Simulation summary

r2SCAN predicts that Al3Co2Nb in No. 123 has an elastic constant (C11) of 307 GPa, an elastic constant (C12) of 91.7 GPa, an elastic constant (C13) of 111 GPa, an elastic constant (C33) of 256 GPa, an elastic constant (C44) of 141 GPa and an elastic constant (C66) of 101 GPa.
r2SCAN+U gives MnV2O10P2 in No. 14 an elastic constant (C44) of 65.0 GPa, an elastic constant (C55) of 48.9 GPa, an elastic constant (C66) of 60.4 GPa, an elastic constant (C15) of 16.2 GPa, an elastic constant (C25) of -0.3 GPa and an elastic constant (C35) of -2.3 GPa.
r2SCAN predicts that InRu4Sc5 in No. 123 has an elastic constant (C11) of 240 GPa, an elastic constant (C12) of 71.8 GPa, an elastic constant (C13) of 81.2 GPa, an elastic constant (C33) of 170 GPa, an elastic constant (C44) of 48.0 GPa and an elastic constant (C66) of 47.1 GPa.
r2SCAN+rVV10 gives Re2SeS3 in No. 2 an elastic constant (C11) of 253 GPa, an elastic constant (C12) of 50.0 GPa, an elastic constant (C13) of 13.4 GPa, an elastic constant (C22) of 251 GPa, an elastic constant (C23) of 13.1 GPa and an elastic constant (C33) of 40.5 GPa.
r2SCAN predicts that Al11PdLa in No. 12 has an elastic constant (C46) of -9.9 GPa.
r2SCAN gives In2Zn2Sr in No. 139 an elastic constant (C11) of 92.0 GPa, an elastic constant (C12) of 18.1 GPa, an elastic constant (C13) of 39.6 GPa, an elastic constant (C33) of 87.0 GPa, an elastic constant (C44) of 36.2 GPa and an elastic constant (C66) of 31.5 GPa.
r2SCAN predicts that Mn2CoGe in Imm2 has an elastic constant (C11) of 127 GPa, an elastic constant (C12) of 116 GPa, an elastic constant (C13) of 106 GPa, an elastic constant (C22) of 189 GPa, an elastic constant (C23) of 42.4 GPa and an elastic constant (C33) of 187 GPa.
r2SCAN+rVV10 gives C8H18BBr2NO2 in No. 2 an elastic constant (C11) of 22.5 GPa, an elastic constant (C12) of 7.5 GPa, an elastic constant (C13) of 4.6 GPa, an elastic constant (C22) of 19.4 GPa, an elastic constant (C23) of 5.2 GPa and an elastic constant (C33) of 15.6 GPa.
r2SCAN gives UO2(IO3)2 in P21/c an elastic constant (C11) of 97.1 GPa, an elastic constant (C12) of 7.3 GPa, an elastic constant (C13) of 4.2 GPa, an elastic constant (C22) of 62.4 GPa, an elastic constant (C23) of 27.2 GPa and an elastic constant (C33) of 30.6 GPa.
r2SCAN gives ScHf2Fe4Si4 in C2/m an elastic constant (C11) of 285 GPa, an elastic constant (C12) of 94.9 GPa, an elastic constant (C13) of 77.6 GPa, an elastic constant (C22) of 255 GPa, an elastic constant (C23) of 87.7 GPa and an elastic constant (C33) of 256 GPa.
r2SCAN predicts that Ta2LaN4 in No. 63 has an elastic constant (C11) of 461 GPa, an elastic constant (C12) of 163 GPa, an elastic constant (C13) of 125 GPa, an elastic constant (C22) of 420 GPa, an elastic constant (C23) of 182 GPa and an elastic constant (C33) of 439 GPa.
r2SCAN+U gives CuCrO2 in C2/m an elastic constant (C46) of -4.0 GPa.
r2SCAN+rVV10 gives Bi4InAg3Ba2 in No. 115 an elastic constant (C11) of 61.9 GPa, an elastic constant (C12) of 47.5 GPa, an elastic constant (C13) of 38.1 GPa, an elastic constant (C33) of 66.6 GPa, an elastic constant (C44) of 20.3 GPa and an elastic constant (C66) of 13.0 GPa.
r2SCAN predicts that SnRhMg3 in No. 63 has an elastic constant (C44) of 34.9 GPa, an elastic constant (C55) of 54.5 GPa and an elastic constant (C66) of 31.1 GPa.
r2SCAN+rVV10 gives Ca4Al2(CO3)(OH)12·5H2O in P1 an elastic constant (C11) of 97.1 GPa, an elastic constant (C12) of 30.0 GPa, an elastic constant (C13) of 32.7 GPa, an elastic constant (C22) of 71.0 GPa, an elastic constant (C23) of 33.9 GPa and an elastic constant (C33) of 76.7 GPa.
r2SCAN predicts that AlPtHf4 in No. 97 has an elastic constant (C11) of 180 GPa, an elastic constant (C12) of 127 GPa, an elastic constant (C13) of 110 GPa, an elastic constant (C33) of 186 GPa, an elastic constant (C44) of 43.8 GPa and an elastic constant (C66) of 10.5 GPa.
r2SCAN gives Mo3Ir5 in Amm2 an elastic constant (C44) of 193 GPa, an elastic constant (C55) of 188 GPa and an elastic constant (C66) of 189 GPa.
r2SCAN predicts that CuPd2Mg in No. 225 has an elastic constant (C11) of 173 GPa, an elastic constant (C12) of 119 GPa and an elastic constant (C44) of 84.4 GPa.
r2SCAN gives La4B2N5 in No. 12 an elastic constant (C44) of 61.2 GPa, an elastic constant (C55) of 93.6 GPa, an elastic constant (C66) of 61.8 GPa, an elastic constant (C15) of -0.8 GPa, an elastic constant (C25) of -7.7 GPa and an elastic constant (C35) of 19.5 GPa.
r2SCAN+rVV10 predicts that C6H4N2S3 in No. 9 has an elastic constant (C46) of 1.4 GPa.
r2SCAN gives InPt7Si2 in No. 139 an elastic constant (C11) of 305 GPa, an elastic constant (C12) of 207 GPa, an elastic constant (C13) of 165 GPa, an elastic constant (C33) of 322 GPa, an elastic constant (C44) of 54.9 GPa and an elastic constant (C66) of 127 GPa.
r2SCAN gives Ti4Sr2O9F2 in No. 12 an elastic constant (C44) of 87.0 GPa, an elastic constant (C55) of 47.2 GPa, an elastic constant (C66) of 64.3 GPa, an elastic constant (C15) of 21.4 GPa, an elastic constant (C25) of 11.7 GPa and an elastic constant (C35) of 4.5 GPa.
r2SCAN predicts that PtFeZr2Sb2 in No. 122 has an elastic constant (C11) of 249 GPa, an elastic constant (C12) of 98.7 GPa, an elastic constant (C13) of 91.6 GPa, an elastic constant (C33) of 255 GPa, an elastic constant (C44) of 70.2 GPa and an elastic constant (C66) of 65.6 GPa.
r2SCAN+rVV10 predicts that BaLaAlSe4 in P21/m (remark: elastically unstable) has an elastic constant (C46) of -5.4 GPa.
r2SCAN+rVV10 predicts that GaAgGeSe4 in No. 82 has an elastic constant (C11) of 55.0 GPa, an elastic constant (C12) of 20.2 GPa, an elastic constant (C13) of 34.4 GPa, an elastic constant (C33) of 51.2 GPa, an elastic constant (C44) of 25.9 GPa and an elastic constant (C66) of 19.5 GPa.
r2SCAN gives Zr4GeC2S in No. 187 an elastic constant (C11) of 282 GPa, an elastic constant (C12) of 91.4 GPa, an elastic constant (C13) of 100 GPa, an elastic constant (C33) of 297 GPa and an elastic constant (C44) of 121 GPa.
r2SCAN+rVV10 predicts that C14H18Ag2Br4N2 in No. 14 has an elastic constant (C46) of 2.5 GPa.
r2SCAN gives Zn8Rh3 in No. 12 an elastic constant (C46) of -15.7 GPa.
r2SCAN predicts that GeNb2O6 in No. 9 has an elastic constant (C44) of 82.2 GPa, an elastic constant (C55) of 53.6 GPa, an elastic constant (C66) of 57.6 GPa, an elastic constant (C15) of 14.0 GPa, an elastic constant (C25) of 8.5 GPa and an elastic constant (C35) of 19.3 GPa.
r2SCAN+rVV10 predicts that C10H18N2O7Zn in No. 2 has an elastic constant (C45) of 0.6 GPa, an elastic constant (C46) of 4.9 GPa and an elastic constant (C56) of 0.9 GPa.
r2SCAN+rVV10 gives Mn2NiSe3 in No. 11 an elastic constant (C46) of 4.7 GPa.
r2SCAN gives BaI2·2H2O in C2/c an elastic constant (C11) of 40.9 GPa, an elastic constant (C12) of 19.3 GPa, an elastic constant (C13) of 14.4 GPa, an elastic constant (C22) of 34.6 GPa, an elastic constant (C23) of 15.8 GPa and an elastic constant (C33) of 39.9 GPa.